DFT results

- InGaZnO₄ (amorphous, quench rate = 3 K/ps), O atom (bonded to 3 In and 1 Ga; 3.69 Å from the defect) at interstitial H (charge +1; as a hydroxyl; nearest metals Zn at 2.3 Å, Ga at 2.4 Å, In at 2.5 Å, In at 2.8 Å and Zn at 3.0 Å): LAK on r2SCAN geometries (remark: such values missed their lab check; a learned potential made the glass; includes a lasting rearrangement of the glass; the sign means little, as η is near 1) NQCC C_Q for ¹⁷O -2.56 MHz
- amorphous In-Ga oxide (In:Ga = 3:1), O atom (bonded to 4 In; 3.29 Å from the defect) at an O vacancy (charge +2; the missing O was bonded to 3 In; nearest metals In at 2.2 Å, In at 2.3 Å, In at 2.3 Å, In at 3.6 Å and In at 3.6 Å): HSE06 on r2SCAN geometries (remark: such values missed their lab check; a learned potential made the glass) NQCC C_Q for ¹⁷O 2.49 MHz
- amorphous In-Zn-O with In:Zn = 1:3, O atom (bonded to 4 Zn; 3.95 Å from the defect) at an O vacancy (charge +2; the missing O was bonded to 1 In and 3 Zn; nearest metals Zn at 1.7 Å, In at 2.0 Å, Zn at 2.6 Å, Zn at 3.1 Å and Zn at 3.2 Å): HSE06 on r2SCAN geometries (remark: such values missed their lab check; a learned potential made the glass) NQCC C_Q for ¹⁷O 2.27 MHz
- amorphous In-Zn oxide (In:Zn = 1:5), O atom (bonded to 4 Zn at 1.93 to 2.07 Å), defect-free, quenched sample 2: LAK on r2SCAN geometries (remark: such values missed their lab check; a learned potential made the glass) NQCC C_Q for ¹⁷O -1.36 MHz
- amorphous multicomponent oxide with In, Ga and Zn cations in a mole ratio of 2:2:1, O atom (bonded to 2 In and 1 Ga; 3.54 Å from the defect) at interstitial H (charge -1; as H on metal; nearest metals Ga at 1.6 Å, In at 2.7 Å, Zn at 2.8 Å, In at 3.1 Å and Ga at 3.5 Å): LAK on r2SCAN geometries (remark: such values missed their lab check; a learned potential made the glass; usually not the lowest form at this charge; includes a lasting rearrangement of the glass) NQCC C_Q for ¹⁷O 4.37 MHz
- amorphous In-Ga-Zn oxide (In:Ga:Zn = 1:2:1), O atom (bonded to 3 In; 3.46 Å from the defect) at an O vacancy (charge 0; the missing O was bonded to 1 In, 2 Ga and 1 Zn; nearest metals Ga at 1.6 Å, In at 1.7 Å, Ga at 2.1 Å, Zn at 2.5 Å and Zn at 3.6 Å): LAK on r2SCAN geometries (remark: such values missed their lab check; a learned potential made the glass) NQCC C_Q for ¹⁷O 5.43 MHz
- amorphous In-Ga-Zn oxide (In:Ga:Zn = 10:1:1), O atom (bonded to 4 In at 2.12 to 2.26 Å), defect-free, quenched sample 4: DFT (r2SCAN) (remark: such values missed their lab check; a learned potential made the glass) NQCC C_Q for ¹⁷O 1.44 MHz, asymmetry parameter η of the electric field gradient tensor 0.54
- amorphous In-Ga-O with In:Ga = 1:2, O atom (bonded to 1 In and 2 Ga at 1.81 to 2.28 Å), defect-free, melt-quenched sample 1: HSE06 on r2SCAN geometries (remark: such values missed their lab check; a learned potential made the glass) NQCC C_Q for ¹⁷O 6.27 MHz
- amorphous multicomponent oxide with In, Ga and Zn cations in a mole ratio of 2:1:2, O atom (bonded to 1 Ga and 3 Zn; 3.88 Å from the defect) at interstitial H (charge -1; as a hydroxyl; nearest metals Ga at 2.4 Å, Zn at 2.4 Å, Zn at 2.6 Å, Zn at 2.7 Å and Zn at 2.9 Å): DFT (r2SCAN) (remark: such values missed their lab check; a learned potential made the glass; metals trap two of the electrons, and in HSE06 such forms are almost never as stable as charge +1; includes a lasting rearrangement of the glass) NQCC C_Q for ¹⁷O 1.41 MHz, asymmetry parameter η of the electric field gradient tensor 0.77
- amorphous In-Ga-O with In:Ga = 1:1, O atom (bonded to 4 In at 2.10 to 2.25 Å), defect-free, melt-quenched sample 1: r2SCAN with semicore states (remark: such values missed their lab check; a learned potential made the glass) NQCC C_Q for ¹⁷O -1.93 MHz
- amorphous multicomponent oxide with In, Ga and Zn cations in a mole ratio of 4:2:3, O atom (bonded to 3 In and 1 Ga; 3.02 Å from the defect) at interstitial H (charge -1; as H on metal; nearest metals In at 1.8 Å, In at 2.0 Å, Ga at 2.1 Å, In at 2.6 Å and In at 3.5 Å): HSE06 on r2SCAN geometries (remark: such values missed their lab check; a learned potential made the glass; usually not the lowest form at this charge) NQCC C_Q for ¹⁷O -2.70 MHz
- amorphous In-Ga-O with In:Ga = 2:1, O atom (bonded to 4 In; 3.31 Å from the defect) at an O vacancy (charge +2; the missing O was bonded to 2 In and 1 Ga; nearest metals Ga at 1.8 Å, In at 2.5 Å, In at 2.6 Å, In at 2.9 Å and In at 3.4 Å): LAK on r2SCAN geometries (remark: such values missed their lab check; a learned potential made the glass; includes a lasting rearrangement of the glass) NQCC C_Q for ¹⁷O 1.67 MHz
- amorphous In-Ga-Zn oxide (In:Ga:Zn = 2:1:1), O atom (bonded to 2 In and 1 Zn; 3.54 Å from the defect) at interstitial H (charge +1; as a hydroxyl; nearest metals Ga at 2.5 Å, Zn at 2.6 Å, In at 2.7 Å, Zn at 2.8 Å and In at 3.0 Å): HSE06 on r2SCAN geometries (remark: such values missed their lab check; a learned potential made the glass; includes a lasting rearrangement of the glass) NQCC C_Q for ¹⁷O 3.39 MHz
- amorphous multicomponent oxide with In, Ga and Zn cations in a mole ratio of 3:1:2, O atom (bonded to 3 In and 1 Ga at 1.89 to 2.37 Å), defect-free, melt-quenched sample 7: DFT (r2SCAN) (remark: such values missed their lab check; a learned potential made the glass) NQCC C_Q for ¹⁷O 4.64 MHz, asymmetry parameter η of the electric field gradient tensor 0.11
- amorphous multicomponent oxide with In, Ga and Zn cations in a mole ratio of 1:3:6, O atom (bonded to 1 Ga and 2 Zn; 2.71 Å from the defect) at interstitial H (charge -1; as H on metal; nearest metals Ga at 1.6 Å, Ga at 2.3 Å, Zn at 2.6 Å, Zn at 3.1 Å and Zn at 3.3 Å): LAK on r2SCAN geometries (remark: such values missed their lab check; a learned potential made the glass; usually not the lowest form at this charge) NQCC C_Q for ¹⁷O 4.37 MHz
- amorphous multicomponent oxide with In, Ga and Zn cations in a mole ratio of 1:1:2, O atom (bonded to 3 In and 1 Zn at 2.01 to 2.19 Å), defect-free, melt-quenched sample 3: DFT (r2SCAN) (remark: such values missed their lab check; a learned potential made the glass) NQCC C_Q for ¹⁷O -1.46 MHz, asymmetry parameter η of the electric field gradient tensor 0.68
- amorphous multicomponent oxide with In, Ga and Zn cations in a mole ratio of 5:1:6, O atom (bonded to 2 In and 2 Zn; 3.57 Å from the defect) at interstitial H (charge +1; as a hydroxyl; nearest metals In at 2.5 Å, In at 2.7 Å, In at 2.7 Å, Zn at 2.8 Å and Zn at 3.0 Å): DFT (r2SCAN) (remark: such values missed their lab check; a learned potential made the glass; the sign means little, as η is near 1) NQCC C_Q for ¹⁷O 2.72 MHz, asymmetry parameter η of the electric field gradient tensor 0.96
- amorphous multicomponent oxide with In, Ga and Zn cations in a mole ratio of 3:1:1, O atom (bonded to 2 In and 2 Ga; 3.24 Å from the defect) at interstitial H (charge -1; as a hydroxyl; nearest metals Zn at 2.3 Å, Zn at 2.5 Å, In at 2.5 Å, In at 2.8 Å and Ga at 3.0 Å): HSE06 on r2SCAN geometries (remark: such values missed their lab check; a learned potential made the glass; metals trap two of the electrons, and in HSE06 such forms are almost never as stable as charge +1; includes a lasting rearrangement of the glass) NQCC C_Q for ¹⁷O -1.64 MHz
- amorphous multicomponent oxide with In, Ga and Zn cations in a mole ratio of 1:3:2, O atom (bonded to 1 In, 1 Ga and 1 Zn at 1.81 to 2.11 Å), defect-free, melt-quenched sample 2: LAK on r2SCAN geometries (remark: such values missed their lab check; a learned potential made the glass) NQCC C_Q for ¹⁷O 2.59 MHz
- non-crystalline Ga₂O₃, O atom (bonded to 4 Ga; 3.64 Å from the defect) at interstitial H (charge -1; as a hydroxyl; nearest metals Ga at 2.4 Å, Ga at 2.4 Å, Ga at 2.8 Å, Ga at 3.2 Å and Ga at 3.4 Å): DFT (r2SCAN) (remark: such values missed their lab check; a learned potential made the glass; metals trap two of the electrons, and in HSE06 such forms are almost never as stable as charge +1; includes a lasting rearrangement of the glass) NQCC C_Q for ¹⁷O 3.11 MHz, asymmetry parameter η of the electric field gradient tensor 0.81
- amorphous Ga-Zn-O with Ga:Zn = 5:1, O atom (bonded to 2 Ga and 1 Zn; 2.88 Å from the defect) at an O vacancy holding one H (charge +1; as H on metal; the missing O was bonded to 3 Ga; nearest metals Ga at 2.0 Å, Ga at 2.4 Å, Ga at 2.5 Å, Ga at 3.1 Å and Zn at 3.5 Å): LAK on r2SCAN geometries (remark: such values missed their lab check; a learned potential made the glass) NQCC C_Q for ¹⁷O 4.82 MHz
- amorphous multicomponent oxide with In, Ga and Zn cations in a mole ratio of 5:1:3, O atom (bonded to 2 In, 1 Ga and 1 Zn; 2.76 Å from the defect) at an O vacancy holding two H (charge 0; as two H on metals; the missing O was bonded to 3 In and 1 Ga; nearest metals Ga at 1.9 Å, In at 2.3 Å, In at 2.3 Å, In at 2.4 Å and In at 3.5 Å): LAK on r2SCAN geometries (remark: such values missed their lab check; a learned potential made the glass) NQCC C_Q for ¹⁷O 1.83 MHz